Simulation summary

Calculations on K2CaSn2S4 in C2/m with DFT (PBEsol) yield a minimum first-shell distance around S of 2.476 Å and a largest S–ligand distance in the first coordination shell of 2.820 Å.